RPBE//r²SCAN+rVV10 gives the ligand transfer F* + SiCl2(CH3)2 → Cl* + SiFCl(CH3)2, which hands Cl to a top Zr atom (originally bonded to 5 F and 3 O) on m-ZrO2(-111) fluorinated to 18.0 F per nm² (1.33 nm² cell) (remark: not checked against measurements; the product has a lower form; the starting site has a lower form; the surface is metastable, as it has a lower form) a ΔE_rxn (separated reactants → separated products) of 1.11 eV and a product desorption energy of 0.12 eV.

optB88-vdW//r²SCAN+rVV10 gives the reaction [C2H5O]* + Hf(NMe2)4 → NMe2* + [C2H5O]Hf(NMe2)3 (Hf(NMe2)4 = tetrakis(dimethylamido)hafnium) at a full inhibitor layer of ethanol (bound by EtOH + OH* → C2H5O* + H2O; 3.4 per nm²) on native oxide of molybdenum, modeled as amorphous MoO3 with 4.1 OH per nm² (1.46 nm² cell) (remark: not checked against measurements; one patch of a glass that a learned potential made) a reaction energy from the separated reactants to the adsorbed products of -2.21 eV and a ΔE_rxn (separated reactants → separated products) of -0.59 eV.

optB88-vdW//r²SCAN+rVV10 predicts that the reaction [C6H17N2Si]* + HfCpCl3 → Cl* + [C6H17N2Si]Hf(C5H5)Cl2* (HfCpCl3 = trichloro(cyclopentadienyl)hafnium) at a full inhibitor layer of bis(dimethylamino)dimethylsilane (bound by SiMe2(NMe2)2 → SiC6H17N2* + ½ H2; 1.9 per nm²) on bare Ru(0001) (1.57 nm² cell) (remark: not checked against measurements) has a reaction energy from the separated reactants to the adsorbed products of -0.51 eV.

r²SCAN+rVV10//rev-vdW-DF2 predicts that the surface reaction NH3(ads) + Cl(ads) → NH2(ads) + HCl(ads) on Rh(111) bearing 6.0 preadsorbed Cl per nm² (1.01 nm² cell) (remark: not checked against measurements; the slab's lower magnetic state isn't used) has a reaction energy for separately adsorbed reactants and products of 1.48 eV.

r²SCAN+rVV10 predicts that the reaction Si-O + H2 → Si-H + H-O of one molecule with one Si-O bond in porous OSG (SiCOH) with CH3/Si = 2/3 (Si27C18O45H54 cell) (at one 1.63 Å bond picked as typical, with the attacked Si bonded to 3 O and 1 C, and the leaving O to 2 Si at an angle of 133° to the bond) (remark: this method missed its lab check on reaction energies; the glass is a bond-switching model) has an energy of reaction from the separated gas molecule and glass, negative when energetically favored of 1.27 eV.

r²SCAN+rVV10 gives the reaction N-H* + MoCl5 → N-MoCl4* + HCl at a full inhibitor layer of acetic acid (bound by AcOH + NH2* → C2H3O2* + NH3; 4.3 per nm²) on non-crystalline Si3N4 with 4.3 surface NH2 and 4.3 surface NH per square nanometer (1.16 nm² cell) (remark: not checked against measurements; its edge-sharing tetrahedra may be unusually reactive; one patch of a glass that a learned potential made; the slab has a lower form) a ΔE_rxn (separated reactants → separated products) of -0.23 eV.

optB88-vdW//rev-vdW-DF2 gives Ta(NH)F2* decomposition to TaF2* and NH* over the N-terminated (10-11) facet of epsilon-TaN (remark: this method puts whole depositions too far uphill) a reaction energy for separately adsorbed reactants and products of 0.21 eV.

r²SCAN+rVV10 gives the etch step (*Si)2(*SiH)SiH + HCl(g) → (*Si)2SiHCl + *SiH2 (HCl breaking the Si-Si dimer bond; doped with P; P in place of a subsurface Si, two bonds from the site) on Si(100)-(2×1), with one H on each dimer atom (1.18 nm² cell) (remark: not checked against measurements; a state is metallic, and so sensitive to the k-mesh; for very heavy doping, and the dopant's effect is uncertain by about 0.1 eV) an energy change on forming the product from the separated reactants of -0.78 eV.

r²SCAN+rVV10//rev-vdW-DF2 predicts that the reaction MoO2(acac)* → MoO(acac)* + O* on Mo(110) (acac: acetylacetonate) (remark: this method puts whole depositions too far uphill) has a reaction energy for separately adsorbed reactants and products of -0.95 eV.

rev-vdW-DF2 on r²SCAN+rVV10 geometries predicts that the reaction Si-CH3 + NH3 → Si-NH2 + CH4 of one molecule with one Si-CH3 bond in amorphous hydrogenated silicon carbide (a-SiC:H) containing 42 at.% hydrogen (Si40C44H60 model) (mean over 3 typical bonds) (remark: the same calculation in r2SCAN+rVV10 missed its lab check on reaction energies; the glass is a bond-switching model) has an energy of reaction (referenced to the free gas and pristine glass, with the byproduct desorbed to the gas phase, negative when favorable) of -0.68 eV.

RPBE//rev-vdW-DF2 predicts that the reaction AlH(N(CH3)2)2* → Al(N(CH3)2)2* + H* on Al/Sc-terminated Al3Sc(111) (remark: this method puts whole depositions too far uphill) has a reaction energy for separately adsorbed reactants and products of -0.17 eV.

rev-vdW-DF2 gives the reaction CHC* → CH* + C* on Si-terminated CoSi2(111) (remark: not checked against measurements; the surface itself rearranges) a reaction energy for separately adsorbed reactants and products of 1.46 eV.

rev-vdW-DF2 predicts that the TiSi2(131) surface step CH3CH2CH3(ad) → CH3CHCH3(ad) + H(ad) (Strukturbericht C54, Si/Ti-terminated, cell edges a < b < c) (remark: not checked against measurements) has a reaction energy for separately adsorbed reactants and products of 0.27 eV.

r²SCAN on r²SCAN+rVV10 geometries gives the reaction Si-O + HF → Si-F + H-O of one molecule with one Si-O bond in organosilica glass (SiCOH) with Si:CH3 = 3:1 (model composition Si30C10O55H30) (at one 1.62 Å bond picked as typical, with the attacked Si bonded to 4 O, and the leaving O to 2 Si at an angle of 132° to the bond) (remark: the same calculation in r2SCAN+rVV10 missed its lab check on reaction energies; the glass is a bond-switching model) an energy of reaction from the separated gas molecule and glass, negative when energetically favored of -0.02 eV.

rev-vdW-DF2 predicts that Al(CH3CH(CH2)CH3)F(ad) dissociation to Al(CH3CH(CH2)CH3)(ad) + F(ad) over NiAl(110) (Al/Ni termination) (remark: this method puts whole depositions too far uphill) has a reaction energy for separately adsorbed reactants and products of 0.79 eV.

r²SCAN+rVV10//rev-vdW-DF2 predicts that the elementary step SiClCH2CHCH2* → CH2CHCH2* + SiCl* on Si-terminated IrSi(011) (b < a < c setting) (remark: not checked against measurements) has a reaction energy for separately adsorbed reactants and products of 0.30 eV.

rev-vdW-DF2//r²SCAN+rVV10 predicts that the reaction [C2H5O]* + MoO2Cl2 → Cl* + [C2H5O]MoO2Cl at a full inhibitor layer of ethanol (bound by EtOH → C2H5O* + ½ H2; 5.4 per nm²) on clean (0001) surface of cobalt (1.47 nm² cell) (remark: not checked against measurements) has a reaction energy from the separated reactants to the adsorbed products of -1.44 eV.

rev-vdW-DF2//r²SCAN+rVV10 gives the reaction Br* + H* → HBr(g) (recombinative desorption) at neighbouring atoms of two dimers in one row (Si-Br and Ge-H) on clean Si(001)-(2×1) apart from the reaction site (2.36 nm² cell) (remark: not checked against measurements; a state with two lone dangling bonds may have a lower, spin-polarized form) a reaction energy to the separated products of 1.92 eV.

HSE06-D3(BJ)//r²SCAN+rVV10 gives the reaction BuSH → SBu* + H* (by S-H scission, opening one of the surface's Si-O bonds; BuSH = butanethiol) on amorphous SiO2 with 4.1 OH per nm² (1.45 nm² cell) (remark: not checked against measurements; one patch of a glass that a learned potential made; the slab has a lower form) a reaction energy from the separated reactants to the adsorbed products of -0.34 eV.

rev-vdW-DF2 predicts that H scission step SiH3OC(CH3)(CHC(CH3)(O))* → SiH2OC(CH3)(CHC(CH3)(O))* + H* on the Ni/Si termination of NiSi(111) (remark: not checked against measurements; a lower, chelated state may have been missed) has a reaction energy for separately adsorbed reactants and products of -1.20 eV.

optB88-vdW//r²SCAN+rVV10 gives the reaction [CH3S]* + Ru(tmm)(CO)3 → [CH3S]Ru(tmm)(CO)2* + CO (Ru(tmm)(CO)3 = tricarbonyl(trimethylenemethane)ruthenium) at a full inhibitor layer of methanethiol (bound by MeSH → CH3S* + ½ H2; 6.2 per nm²) on clean (100) surface of TiN (1.78 nm² cell) (remark: not checked against measurements; its electronic state is in doubt) a reaction energy from the separated reactants to the adsorbed products of 0.95 eV.

rev-vdW-DF2 predicts that the reaction cyclo[CH2CH2CH2CH2CH2]* → cyclo[CH2CH2CH2CH2CH]* + H* on Al-terminated γ-TiAl(110) (remark: not checked against measurements) has a reaction energy for separately adsorbed reactants and products of 0.18 eV.

rev-vdW-DF2 gives the elementary step COOH* + * → COH* + O* on Ir(111) (remark: not checked against measurements) a reaction energy for separately adsorbed reactants and products of 0.19 eV.

r²SCAN+rVV10 gives the ligand transfer F* + CCl4 → Cl* + CFCl3, which hands Cl to a top Al atom (originally bonded to 3 O and 3 F) on fluorinated α-Al2O3(0001) with 15.3×10¹⁴ F/cm² (1.37 nm² cell) (remark: not checked against measurements; a surface atom is also pulled from its site; the product has a lower form) a ΔE_rxn (separated reactants → separated products) of 2.60 eV and a product desorption energy of 0.36 eV.

HSE06-D3(BJ)//r²SCAN+rVV10 gives the reaction Hf(NEtMe)4 → HfC12H32N4(H)* (in which the surface's O-H bond parts, with what it took from the surface in brackets; Hf(NEtMe)4 = tetrakis(ethylmethylamido)hafnium) at a full inhibitor layer of aniline (bound by aniline + OH* → C6H6N* + H2O; 4.2 per nm²) on amorphous HfO2 with 6.7 OH/nm² (1.19 nm² cell) (remark: not checked against measurements; a product has no bond to the surface, and might desorb; a surface atom is drawn up, over an unknown barrier; one patch of a glass that a learned potential made) a reaction energy from the separated reactants to the adsorbed products of 0.91 eV.

RPBE//r²SCAN+rVV10 gives the etch step *AgBr + *Br → AgBr2(g) (the Ag is an adatom, and takes Br from the terrace) on Ag(111) with 0.9 Br per nm² on its terrace (1.15 nm² cell) (remark: not checked against measurements; the open-shell product is less sure) a reaction energy to the separated products of 1.80 eV, a product desorption energy of 1.78 eV and an E_des (from the most stable adsorbed form found) of 1.98 eV.

optB88-vdW//rev-vdW-DF2 predicts that the reaction SiHI2* → SiI2* + H* on Si-terminated MnP-type RhSi(011) (axes b < a < c) (remark: not checked against measurements) has a reaction energy for separately adsorbed reactants and products of -0.23 eV.